crystal  symmetry  theory  bulk modulus [GPa]
Sr<sub>2</sub>Mg<sub>3</sub>CdIn<sub>2</sub>Sn<sub>2</sub>  C2  PET-OMAD-S (machine-learned potential)  40